Calculated properties

NTa (P-6m2), molybdenum impurity atoms dissolved, rich limits set by the pure elements or spontaneous vacancies, ignoring other compounds by r2SCAN meta-GGA (remark: this method missed its lab check) → Ta-rich equilibrium activation enthalpy of diffusion via V_Ta, with its most stable site as the zero of energy 7.12 eV, equilibrium activation energy Q for diffusion via Ta vacancies in the N-rich limit, measured from its lowest-energy site 4.46 eV